DFT results

| crystal | symmetry | theory | remark | result |
|---|---|---|---|---|
| LaPd₃In₂ | P6₃/mmc | PET-OMAD-S (machine-learned potential) | - | shear modulus (Hill average) 25.26 GPa; Young's modulus (Hill average) 69.78 GPa; elastic constant C11 146.4 GPa; elastic constant C12 102.4 GPa; elastic constant C13 73.47 GPa; elastic constant C33 112.2 GPa |
| MnCoRh₂Al₄ | I4mm | MACE-MPA-0 (machine-learned potential) | - | shear modulus (Hill average) 90.29 GPa; Young's modulus (Hill average) 225.7 GPa; highest zone-centre vibration of the computed cell 349.7 cm⁻¹; energy of mixing from MnCo3Al4 and MnRh3Al4 in the P4/mmm structure 17.13 meV/atom; Poisson's ratio (Hill average) 0.250; longitudinal speed of sound in a polycrystal 6.292 km/s |
| ordered Tl₂S₀.₅Te₀.₂₅Se₀.₂₅ | P-1 | PBEsol | - | shear modulus (Hill average) 9.59 GPa; Young's modulus (Hill average) 24.99 GPa; highest zone-centre vibration of the computed cell 179.1 cm⁻¹; energy of mixing from Tl4SSe and Tl4STe in the C2/m structure 2.245 meV/atom; Poisson's ratio (Hill average) 0.303; longitudinal speed of sound in a polycrystal 1.993 km/s |
| K₂PbSn₂Se₄ | C2/m | MACE-MPA-0+D3(BJ) (machine-learned potential) | - | shear modulus (Hill average) 11.03 GPa; Young's modulus (Hill average) 28.47 GPa; Poisson's ratio (Hill average) 0.291; longitudinal speed of sound in a polycrystal 2.698 km/s; transverse speed of sound in a polycrystal 1.465 km/s; elastic Debye temperature 156.4 K |
| Ta5Mo4Ni | P4/mmm | SevenNet-0 (machine-learned potential) | - | shear modulus (Hill average) 35.05 GPa; Young's modulus (Hill average) 100.0 GPa; elastic constant C11 281.5 GPa; elastic constant C12 200.2 GPa; elastic constant C13 201.3 GPa; elastic constant C33 279.5 GPa |
| ordered Ba₀.₅Sr₀.₅TlI₃ | R3 | PET-OMat-S (machine-learned potential) | - | shear modulus (Hill average) 3.53 GPa; Young's modulus (Hill average) 9.71 GPa; elastic constant C11 17.98 GPa; elastic constant C12 11.76 GPa; elastic constant C13 10.66 GPa; elastic constant C33 14.68 GPa |
| Ta10AlZn | C2/m | PET-OMat-S (machine-learned potential) | - | shear modulus (Hill average) 50.66 GPa; Young's modulus (Hill average) 138.6 GPa; highest zone-centre vibration of the computed cell 305.1 cm⁻¹; energy of mixing from Ta5Al and Ta5Zn in the Cmmm structure -1.838 meV/atom; Poisson's ratio (Hill average) 0.368; longitudinal speed of sound in a polycrystal 4.043 km/s |
| Ba2Mg2AsPH2 | P31m | PET-MAD-S 1.6 (machine-learned potential) | - | shear modulus (Hill average) 26.38 GPa; Young's modulus (Hill average) 64.78 GPa; highest zone-centre vibration of the computed cell 1153 cm⁻¹; energy of mixing from BaMgAsH and BaMgPH in the P3m1 structure 0.267 meV/atom; Poisson's ratio (Hill average) 0.228; longitudinal speed of sound in a polycrystal 4.292 km/s |
| Mn₆Fe₃Co₂Ni | Cm | MACE-MPA-0 (machine-learned potential) | - | shear modulus (Hill average) 102.3 GPa; Young's modulus (Hill average) 258.7 GPa; highest zone-centre vibration of the computed cell 244.5 cm⁻¹; energy of mixing from Mn2FeNi and Mn2FeCo in the Cm structure -0.829 meV/atom; Poisson's ratio (Hill average) 0.265; longitudinal speed of sound in a polycrystal 6.039 km/s |
| SrAuZn₃ | I4mm | PET-OMat-S (machine-learned potential) | - | shear modulus (Hill average) 16.57 GPa; Young's modulus (Hill average) 45.15 GPa; elastic constant C11 73.02 GPa; elastic constant C12 41.01 GPa; elastic constant C13 46.68 GPa; elastic constant C33 79.48 GPa |
| CaScZnGa | F-43m | PET-OMat-S (machine-learned potential) | - | shear modulus (Hill average) 31.36 GPa; Young's modulus (Hill average) 78.34 GPa; elastic constant C11 75.27 GPa; elastic constant C12 40.39 GPa; elastic constant C44 46.44 GPa; Poisson's ratio (Hill average) 0.249 |
| ZrIBr | Cm | PET-OMat-S+D3(BJ) (machine-learned potential) | - | shear modulus (Hill average) 17.30 GPa; Young's modulus (Hill average) 43.07 GPa; Poisson's ratio (Hill average) 0.245 |
| Ni₃AgCu₄ | Pmm2 | SevenNet-l3i5 (machine-learned potential) | - | shear modulus (Hill average) 47.18 GPa; Young's modulus (Hill average) 127.3 GPa; Poisson's ratio (Hill average) 0.349; longitudinal speed of sound in a polycrystal 4.700 km/s; transverse speed of sound in a polycrystal 2.262 km/s; elastic Debye temperature 329.6 K |
| Pd6Te5S | R32 | PET-OMAD-S (machine-learned potential) | - | shear modulus (Hill average) 13.38 GPa; Young's modulus (Hill average) 38.63 GPa; highest zone-centre vibration of the computed cell 189.0 cm⁻¹; energy of mixing from PdTe and PdS in the P63/mmc structure 27.91 meV/atom; Poisson's ratio (Hill average) 0.444; longitudinal speed of sound in a polycrystal 3.864 km/s |
| PtAgCu₂ | R-3m | EAM (force field) | - | shear modulus (Hill average) 42.15 GPa; Young's modulus (Hill average) 114.7 GPa; elastic constant C11 220.6 GPa; elastic constant C12 116.0 GPa; elastic constant C13 87.33 GPa; elastic constant C33 217.6 GPa |
| NpRh₃ | R-3m | MACE-MPA-0 (machine-learned potential) | - | shear modulus (Hill average) 68.71 GPa; Young's modulus (Hill average) 186.1 GPa; elastic constant C11 290.5 GPa; elastic constant C12 173.7 GPa; elastic constant C44 76.61 GPa; Poisson's ratio (Hill average) 0.354 |
| CdHg₂Se₃ | Cmc2₁ | Stillinger-Weber (force field) | - | shear modulus (Hill average) 22.48 GPa; Young's modulus (Hill average) 58.97 GPa; highest zone-centre vibration of the computed cell 240.3 cm⁻¹; energy of mixing from CdSe and HgSe in the P63mc structure 0.041 meV/atom; Poisson's ratio (Hill average) 0.312; longitudinal speed of sound in a polycrystal 3.328 km/s |
| ordered BeZn₀.₇₅Cd₀.₂₅S₀.₅Te₁.₅ | Fmm2 | MACE-MPA-0 (machine-learned potential) | - | shear modulus (Hill average) 24.24 GPa; Young's modulus (Hill average) 63.24 GPa; highest zone-centre vibration of the computed cell 518.9 cm⁻¹; energy of mixing from Be2Cd2STe3 and Be2Zn2STe3 in the Pmm2 structure 7.544 meV/atom; Poisson's ratio (Hill average) 0.305; longitudinal speed of sound in a polycrystal 4.170 km/s |
| CaMgAg₄Au | I-4m2 | PET-OMAD-S (machine-learned potential) | - | shear modulus (Hill average) 28.49 GPa; Young's modulus (Hill average) 76.38 GPa; elastic constant C11 114.5 GPa; elastic constant C12 69.33 GPa; elastic constant C13 50.83 GPa; elastic constant C33 148.2 GPa |
| Co₃Pd₂Ni₃ | P3m1 | EAM (force field) | - | shear modulus (Hill average) 55.12 GPa; Young's modulus (Hill average) 148.2 GPa; elastic constant C11 246.6 GPa; elastic constant C12 140.5 GPa; elastic constant C13 100.2 GPa; elastic constant C33 254.3 GPa |
| Ti₆CoCu₅ | Cmm2 | MACE-MPA-0 (machine-learned potential) | - | shear modulus (Hill average) 58.16 GPa; Young's modulus (Hill average) 154.2 GPa; Poisson's ratio (Hill average) 0.326; longitudinal speed of sound in a polycrystal 5.911 km/s; transverse speed of sound in a polycrystal 3.006 km/s; elastic Debye temperature 413.5 K |
| Ge₂PtS₂Te₂ | C2/m | PET-OMAD-S+D3(BJ) (machine-learned potential) | doubtful: it relaxed to a cell whose proportions differ from the given one's by over 8% | shear modulus (Hill average) 29.61 GPa; Young's modulus (Hill average) 74.05 GPa; Poisson's ratio (Hill average) 0.250 |
| CuAsO4 | C2/c | PBEsol | - | shear modulus (Hill average) 20.14 GPa; Young's modulus (Hill average) 49.12 GPa; Poisson's ratio (Hill average) 0.219 |
| TiNb₃C₂N₂ | I4/mmm | PET-OMat-S (machine-learned potential) | - | shear modulus (Hill average) 141.4 GPa; Young's modulus (Hill average) 364.2 GPa; elastic constant C11 570.3 GPa; elastic constant C12 150.3 GPa; elastic constant C13 140.7 GPa; elastic constant C33 567.5 GPa |
| TiSi₃O₈ | Immm | PBEsol | - | shear modulus (Hill average) 169.8 GPa; Young's modulus (Hill average) 421.7 GPa; energy of mixing from TiO2 and SiO2 in the P42/mnm structure 67.35 meV/atom; Poisson's ratio (Hill average) 0.241; longitudinal speed of sound in a polycrystal 10.85 km/s; transverse speed of sound in a polycrystal 6.334 km/s |
| ordered Sc₂In₀.₅Ga₀.₅N | P-6m2 | SevenNet-l3i5 (machine-learned potential) | - | shear modulus (Hill average) 50.10 GPa; Young's modulus (Hill average) 129.9 GPa; elastic constant C11 170.2 GPa; elastic constant C12 82.95 GPa; elastic constant C13 70.54 GPa; elastic constant C33 167.6 GPa |
| BaCa₂Mg | P4/mmm | PET-OMAD-S (machine-learned potential) | - | shear modulus (Hill average) 9.86 GPa; Young's modulus (Hill average) 24.45 GPa; elastic constant C11 27.85 GPa; elastic constant C12 5.42 GPa; elastic constant C13 12.95 GPa; elastic constant C33 22.92 GPa |
| TlGeVCl₆ | P312 | PET-OMat-S (machine-learned potential) | - | shear modulus (Hill average) 6.00 GPa; Young's modulus (Hill average) 16.14 GPa; elastic constant C11 33.30 GPa; elastic constant C12 21.21 GPa; elastic constant C13 11.26 GPa; elastic constant C33 17.28 GPa |
| La₄Y₄Sc | I4/mmm | PET-MAD-S 1.6 (machine-learned potential) | - | shear modulus (Hill average) 10.50 GPa; Young's modulus (Hill average) 28.45 GPa; elastic constant C11 56.24 GPa; elastic constant C12 13.15 GPa; elastic constant C13 28.52 GPa; elastic constant C33 39.74 GPa |
| Rb2K4SbBi | P-6m2 | PET-OMat-S (machine-learned potential) | - | shear modulus (Hill average) 5.00 GPa; Young's modulus (Hill average) 12.78 GPa; elastic constant C11 17.56 GPa; elastic constant C12 9.50 GPa; elastic constant C13 2.04 GPa; elastic constant C33 24.12 GPa |
| Hf₂TiMoSi₂ | P2₁/m | PET-MAD-S 1.6 (machine-learned potential) | - | shear modulus (Hill average) 92.05 GPa; Young's modulus (Hill average) 227.6 GPa; Poisson's ratio (Hill average) 0.236; longitudinal speed of sound in a polycrystal 5.385 km/s; transverse speed of sound in a polycrystal 3.166 km/s; elastic Debye temperature 408.0 K |
| Fe₂Ni₃Al₃ | Amm2 | LDA | doubtful | shear modulus (Hill average) 49.69 GPa; Young's modulus (Hill average) 137.5 GPa; highest zone-centre vibration of the computed cell 404.7 cm⁻¹; magnetocrystalline anisotropy (positive for an easy axis) 0.036 meV/atom; magnetocrystalline anisotropy per volume (positive for an easy axis) 0.520 MJ/m³; orbital moment of the most magnetic element 0.039 μB |